First-principles data

HSE gives a neutral vacancy on the Au sublattice (V_Au) in tetragonal AlAu₂Mn (P4/mmm) (32-atom host supercell, chemical potentials taken from the elemental phases) (remark: not the ground state; doubtful: it includes the strain energy of another functional's geometry) a formation energy of 0.8 eV.

HSE gives a neutral vacancy on the Cu sublattice (V_Cu) in rhombohedral ZnCuRhLa (R3m) (32-atom host supercell, chemical potentials taken from the elemental phases) (remark: doubtful: it includes the strain energy of another functional's geometry) a formation energy of 0.4 eV.

LDA gives a neutral vacancy on the P sublattice (V_P) in orthorhombic Sc₃P (Pnma) (32-atom supercell, Sc-rich conditions) (remark: doubtful: it includes the strain energy of another functional's geometry) a formation energy of 1.0 eV.

HSE gives a neutral S vacancy (next to 1 Bi and 5 Sr) in Sr3BiS4 (I4/mmm) (32-atom cell, from the pure elements) (remark: doubtful: it includes the strain energy of another functional's geometry) a formation energy of 2.4 eV.

MACE-MPA-0 (machine-learned potential) gives a neutral vacancy on the P sublattice (V_P) (next to 3 Al and 1 In) in triclinic Al₅InP₂Sb₄ (P1) (36-atom host supercell, chemical potentials taken from the elemental phases) a formation energy of 2.2 eV.

LDA predicts that a neutral vacancy on the N sublattice (V_N) (site 3 of 3) in trigonal In₄N₃P (P3m1) (32-atom host supercell, chemical potentials taken from the elemental phases) (remark: doubtful: it includes the strain energy of another functional's geometry) has a formation energy of 2.3 eV.

HSE gives a neutral vacancy on the Co sublattice (V_Co) in orthorhombic CoLuH₃ (Cmcm) (30-atom host supercell, chemical potentials taken from the elemental phases) (remark: doubtful: it includes the strain energy of another functional's geometry) a formation energy of -1.6 eV.

optB88-vdW gives a neutral Y antisite on the Rh site (Y_Rh) (9-fold site) in triclinic In₇Rh₄Y₃ (P1̄) (28-atom host supercell, chemical potentials taken from the elemental phases) (remark: doubtful: it includes the strain energy of another functional's geometry) a formation energy of 1.8 eV.

GGA-PBEsol predicts that a neutral Ni vacancy in Ca3Ni4Sn4 (I-43m) (33-atom cell, from the pure elements) has a formation energy of 0.9 eV.

PET-OMAD-S+D3(BJ) (machine-learned potential) predicts that a neutral Hg-on-Zn antisite (site 4 of 5) in Hg3Zn5S4Se4 (Pm) (32-atom cell, from the pure elements) has a formation energy of 1.1 eV.

r²SCAN predicts that a neutral Hf-on-Ti antisite in HfTiMo2N2 (Pm) (24-atom cell, from the pure elements) has a formation energy of 0.4 eV.

BLYP+D3 predicts that the neutral In self-interstitial (Inᵢ) in monoclinic AlGa₄In₃Sb₈ (Pm) (32-atom host supercell, chemical potentials taken from the elemental phases) (remark: doubtful: it includes the strain energy of another functional's geometry) has a formation energy of 2.6 eV.

r²SCAN predicts that a neutral Zn antisite on the Cu site (Zn_Cu) (14-fold site) in tetragonal Zn₂Cu₃Ta (P4/mmm) (24-atom host supercell, chemical potentials taken from the elemental phases) has a formation energy of 0.1 eV.

r²SCAN predicts that the neutral Y self-interstitial (Yᵢ) in orthorhombic PtRh₂Y₅ (Fmmm) (32-atom host supercell, chemical potentials taken from the elemental phases) has a formation energy of 2.5 eV.

PET-OMAD-S (machine-learned potential) predicts that a neutral W-on-Pt antisite (site 2 of 5) in WRhPt14 (P4/mmm) (32-atom cell, from the pure elements) has a formation energy of -0.3 eV.

PET-OMat-S (machine-learned potential) predicts that a neutral La antisite on the Ga site (La_Ga) (12-fold site) in tetragonal Ga₅AuLa (P4/mmm) (28-atom host supercell, chemical potentials taken from the elemental phases) has a formation energy of -1.4 eV.

SCAN+rVV10 predicts that a neutral vacancy on the S sublattice (V_S) (site 3 of 5) in trigonal MoW₂S₅Te (P3m1) (36-atom host supercell, chemical potentials taken from the elemental phases) (remark: doubtful: it includes the strain energy of another functional's geometry) has a formation energy of 3.7 eV.

r²SCAN+rVV10+SOC predicts that a neutral Y-on-Sr antisite in SrLaY2Co (P4/mmm) (30-atom cell, from the pure elements) (remark: doubtful: it includes the strain energy of another functional's geometry) has a formation energy of 0.1 eV.

r²SCAN gives a neutral vacancy on the Ge sublattice (V_Ge) in trigonal Al₂Co₂Ge (P3̄m1) (30-atom host supercell, chemical potentials taken from the elemental phases) (remark: doubtful: it includes the strain energy of another functional's geometry) a formation energy of 3.1 eV.

r²SCAN+SOC predicts that a neutral Pt antisite on the Ge site (Pt_Ge) (7-fold site) in rhombohedral Al₆PtY₂Ge₄ (R3̄m) (52-atom host supercell, chemical potentials taken from the elemental phases) (remark: doubtful: it includes the strain energy of another functional's geometry) has a formation energy of -1.2 eV.

HSE predicts that a neutral Ga antisite on the Al site (Ga_Al) (site 2 of 4) in orthorhombic ordered Ga₀.₃₇₅Al₀.₆₂₅As (Pmm2) (64-atom host supercell, chemical potentials taken from the elemental phases) (remark: doubtful: it includes the strain energy of another functional's geometry) has a formation energy of 0.3 eV.

GGA-PBEsol predicts that a neutral In vacancy (next to 3 As and 1 Sb) in In4As3Sb (Pmm2) (32-atom cell, from the pure elements) (remark: doubtful: the k-mesh, or the interpolation on it, may be too coarse) has a formation energy of 2.5 eV.

HSE predicts that a neutral vacancy on the Sn sublattice (V_Sn) (7-fold site) in rhombohedral Sn₄Pt₃ (R3̄m) (28-atom supercell, Sn-rich conditions) (remark: doubtful: it includes the strain energy of another functional's geometry) has a formation energy of 1.3 eV.

PET-OMAD-S (machine-learned potential) gives a neutral Li interstitial in K2ZnO2 (Ibam) (30-atom cell, from the pure elements) a formation energy of 0.5 eV.